Task: estimate the r2SCAN result for a neutral Hg interstitial (Hgᵢ) in Cd2 Hg2 Mg1 Te5 in Cm (30-atom supercell).
Answer: largest atomic shift in the host crystal 0.305 Å